Calculated properties

Crystal & Case & Functional & Remark & ΔE$_{uptake}$ of the ligand [eV] \\
\hline
(10$\bar{1}$4)-oriented NiCl$_2$ surface & reaction Ni* + Cl* + HBr(g) → NiBr* + HCl(g) at a top Ni atom (originally bonded to 5 Cl), in-plane supercell area: 1.44 nm2 & r2SCAN+rVV10 & not checked against measurements & -0.14 \\
fluorinated β-Ga$_2$O$_3$(010) with 11.6 F/nm² & reaction Ga* + F* + Hacac(g) → Ga(acac)* + HF(g) at a top Ga atom (originally bonded to 3 F and 2 O), in-plane supercell area: 1.37 nm2 & rev-vdW-DF2//r2SCAN+rVV10 & not checked against measurements; the surface is metastable, as it has a lower form & -0.87 \\
NiO(100) at zero adsorbate coverage & reaction Ni* + HCOOH(g) → Ni(HCOO)* + H* (on O) at a top Ni atom (originally bonded to 5 O), in-plane supercell area: 1.38 nm2 & r2SCAN+rVV10 & not checked against measurements & -1.51 \\
(110)-oriented MgF$_2$ surface & reaction MgCl* + F* + HCl(g) → MgCl2* + HF(g) at a top Mg atom (originally bonded to 5 F), in-plane supercell area: 1.58 nm2 & r2SCAN+rVV10 & not checked against measurements; a state may be metastable & 0.27 \\
MnO(100) at zero adsorbate coverage & reaction Mn* + Hacac(g) → Mn(acac)* + H* (on O) at a top Mn atom (originally bonded to 5 O), in-plane supercell area: 1.35 nm2 & RPBE//r2SCAN+rVV10 & not checked against measurements & -0.14 \\
amorphous HfF4 & reaction Hf* + F* + SiI4(g) → HfI* + SiFI3(g) at a top Hf atom (originally bonded to 6 F), 1.39 nm² cell & r2SCAN+rVV10 & not checked against measurements; one site of one small amorphous model & -0.27 \\
α-AlF3(11-20) & reaction Al* + F* + SiH4(g) → AlH* + SiH3F(g) at a top Al atom (originally bonded to 5 F), 1.39 nm² cell & rev-vdW-DF2//r2SCAN+rVV10 & not checked against measurements & 0.53 \\
(110)-oriented ZnF$_2$ surface & reaction Zn* + F* + SiCl4(g) → ZnCl* + SiFCl3(g) at a top Zn atom (originally bonded to 5 F), in-plane supercell area: 1.65 nm2 & r2SCAN+rVV10 & not checked against measurements & -0.80 \\
HfOF$_2$ (amorphous) & reaction Hf(CH3)2* + F* + CH4(g) → Hf(CH3)3* + HF(g) at a top Hf atom (originally bonded to 6 F), in-plane supercell area: 1.39 nm2 & RPBE//r2SCAN+rVV10 & not checked against measurements; one site of one small amorphous model & 2.16 \\
fluorinated rutile SnO2(110), with 9.3 F per nm² & reaction SnCl3* + F* + SiCl4(g) → SnCl4* + SiFCl3(g) at a top Sn atom (originally bonded to 5 O and 1 F), 1.29 nm² cell & RPBE//r2SCAN+rVV10 & not checked against measurements; a state may be metastable; sensitive to the slab's thickness; the last uptake includes an O atom's return to its site & 0.13 \\
(0001) surface of fluorinated α-Al$_2$O$_3$, 15.3 F atoms/nm² & reaction Al(acac)2* + F* + Hacac(g) → Al(acac)3* + HF(g) at a top Al atom (originally bonded to 3 O and 3 F), in-plane supercell area: 1.37 nm2 & rev-vdW-DF2//r2SCAN+rVV10 & not checked against measurements; a state may be metastable & 0.71 \\
fluorinated wurtzite ZnO(10$\bar{1}$0) with 11.9 F/nm² & reaction Zn(OCH3)* + F* + Si(CH3)3(OCH3)(g) → Zn(OCH3)2* + SiF(CH3)3(g) at a top Zn atom (originally bonded to 4 F and 1 O), in-plane supercell area: 1.34 nm2 & rev-vdW-DF2//r2SCAN+rVV10 & not checked against measurements; the surface is metastable, as it has a lower form & -0.41 \\
m-HfO$_2$($\bar{1}$11), clean surface & reaction Hf(OiPr)2* + iPrOH(g) → Hf(OiPr)3* + H* (on O) at a top Hf atom (originally bonded to 6 O), in-plane supercell area: 1.31 nm2 & r2SCAN+rVV10 & not checked against measurements; a state may be metastable; crowded by its periodic images & -0.57 \\
clean h-La$_2$O$_3$(0001) & reaction La* + CH3OH(g) → La(OCH3)* + H* (on O) at a top La atom (originally bonded to 6 O), in-plane supercell area: 1.20 nm2 & HSE06-D3(BJ)//r2SCAN+rVV10 & not checked against measurements & -1.11 \\
bare bixbyite In2O3(111) & reaction InCl3* + DME(g) → InCl3(DME)* (DME = 1,2-dimethoxyethane) at a top In atom (originally bonded to 5 O), 1.78 nm² cell & HSE06-D3(BJ)//r2SCAN+rVV10 & not checked against measurements; a state may be metastable; the last uptake includes an O atom's return to its site & -1.10 \\
amorphous SiO$_2$ with 1.4 free OH per nm² & reaction Si* + CF3COOH(g) → Si(CF3COO)* + H* (on O) at a top Si atom (originally bonded to 4 O), in-plane supercell area: 1.45 nm2 & RPBE//r2SCAN+rVV10 & not checked against measurements; one patch of a glass that a learned potential made; the site is in a strained three-membered ring; the surface is metastable, as it has a lower form & -0.46 \\
Co(0001) with an adatom & reaction Co(Me2amd)* + H(Me2amd)(g) → Co(Me2amd)2* + 0.5 H2(g) (Me2amd = N,N'-dimethylacetamidinate) at the added Co atom (originally bonded to 3 Co), 1.31 nm² cell & RPBE//r2SCAN+rVV10 & not checked against measurements; a state may be metastable & -0.24 \\
ZrF$_4$ (amorphous) & reaction Zr(CH3)2* + F* + Al(CH3)3(g) → Zr(CH3)3* + AlF(CH3)2(g) at a top Zr atom (originally bonded to 6 F), in-plane supercell area: 1.39 nm2 & rev-vdW-DF2//r2SCAN+rVV10 & not checked against measurements; one site of one small amorphous model & 0.82 \\
(10$\bar{1}$4)-oriented FeCl$_2$ surface & reaction Fe* + CO(g) → Fe(CO)* at a top Fe atom (originally bonded to 5 Cl), in-plane supercell area: 1.50 nm2 & rev-vdW-DF2//r2SCAN+rVV10 & not checked against measurements; another spin state is close in energy; its electronic state is in doubt & -0.55 \\
sixfold-coordinated site on GaF$_3$(01$\bar{1}$2) & reaction GaCl* + F* + HCl(g) → GaCl2* + HF(g) at a top Ga atom (originally bonded to 6 F), in-plane supercell area: 2.01 nm2 & RPBE//r2SCAN+rVV10 & not checked against measurements; a state may be metastable & 0.50 \\
bare anatase TiO$_2$(101) & reaction Ti(Me2amd)* + H(Me2amd)(g) → Ti(Me2amd)2* + H* (on O) (Me2amd = N,N'-dimethylacetamidinate) at a top Ti atom (originally bonded to 5 O), in-plane supercell area: 1.55 nm2 & r2SCAN+rVV10 & not checked against measurements; a state may be metastable & -0.49 \\
F-covered bixbyite Y$_2$O$_3$(111) with 3.1 F atoms per nm² & reaction YCl* + F* + SiCl4(g) → YCl2* + SiFCl3(g) at a top Y atom (originally bonded to 3 O and 3 F), in-plane supercell area: 1.94 nm2 & ωB97M-V//r2SCAN+rVV10 & not checked against measurements; a state may be metastable & -0.48 \\
(01$\bar{1}$2)-oriented InF$_3$ surface & reaction In* + PMe3(g) → In(PMe3)* at a top In atom (originally bonded to 6 F), in-plane supercell area: 1.17 nm2 & ωB97M-V//r2SCAN+rVV10 & not checked against measurements & -1.52 \\
LaF3(0001) & reaction La(hfac)2* + F* + Hhfac(g) → La(hfac)3* + HF(g) at a top La atom (originally bonded to 9 F), 1.33 nm² cell & RPBE//r2SCAN+rVV10 & not checked against measurements; a state may be metastable; crowded by its periodic images & 2.38 \\